DFT results

With r2SCAN+rVV10, we obtain for the reaction Ru(EtCp)2 → C14H17Ru* + H* (by C-H scission; Ru(EtCp)2 = bis(ethylcyclopentadienyl)ruthenium) at a full inhibitor layer of acetylacetone (enol) (bound by Hacac → C5H7O2* + ½ H2; 3.3 per nm²), less one molecule per cell, on bare (110) face of molybdenum (1.54 nm² supercell) (remark: an unconfirmed saddle) an atoms-in-molecules (AIM) charge of the reacting Mo atom at the transition state of 0.46 e, an atoms-in-molecules (AIM) charge of the reacting C atom at the transition state of -0.33 e and an atoms-in-molecules (AIM) charge of the reacting H atom at the transition state of -0.21 e.